Simulation summary

Task: estimate the rev-vdW-DF2 result for a 2D sheet of B₂O₃ (R3̄c, no. 167) (1-layer slab).
Answer: cleavage energy 0.3 J m⁻²